Simulation summary

A (101) slab of MoIr5Al4 (P4/mmm, no. 123) (11.4 Å thick) was studied in r2SCAN+D3(BJ)+SOC (remark: doubtful: it includes the strain energy of another functional's geometry), where its surface energy γ equals 3.39 J/m^2.